Calculated properties

MgInSe2I [P2/m] / PBEsol / mean distance d_avg of the 4 nearest atoms from the In site: 2.671 Å
monoclinic InAlAsSb [Pm] / PBEsol / mean distance d_avg of the 4 nearest atoms from the In site: 2.709 Å
Ga5InN6 [Cm] / PBEsol / mean distance d_avg of the 4 nearest atoms from the In site: 2.109 Å
monoclinic ScInO3 [Cc] / PBEsol / mean distance d_avg of the 4 nearest atoms from the In site: 2.160 Å
monoclinic InAl5P6 [Cm] / PBE / mean distance d_avg of the 4 nearest atoms from the In site: 2.532 Å
monoclinic In3As2Sb [Pm] / PBE / mean distance d_avg of the 4 nearest atoms from the In site: 2.746 Å
monoclinic In3Al3As3Bi2Sb [Cm] / PBE / mean distance d_avg of the 4 nearest atoms from the In site: 2.789 Å
monoclinic ScInAl2N4 [Pm] / PBEsol / mean distance d_avg of the 4 nearest atoms from the In site: 2.112 Å
monoclinic ordered InP0.875As0.125 [Cm] / PBEsol / mean distance d_avg of the 4 nearest atoms from the In site: 2.633 Å
monoclinic ordered InAs0.6Sb0.4 [C2] / PBE / mean distance d_avg of the 4 nearest atoms from the In site: 2.759 Å
In2AsP [P21/m] / PBE / mean distance d_avg of the 4 nearest atoms from the In site: 2.708 Å
AgInSSe [Cc] / PBEsol / mean distance d_avg of the 4 nearest atoms from the In site: 2.544 Å
monoclinic ordered In0.5Al0.5N [Cm] / PBE / mean distance d_avg of the 4 nearest atoms from the In site: 2.150 Å
monoclinic InB3N4 [Pm] / rev-vdW-DF2 / mean distance d_avg of the 4 nearest atoms from the In site: 2.149 Å
monoclinic In2Ga2AsPSb2 [Pm] / PBE / mean distance d_avg of the 4 nearest atoms from the In site: 2.734 Å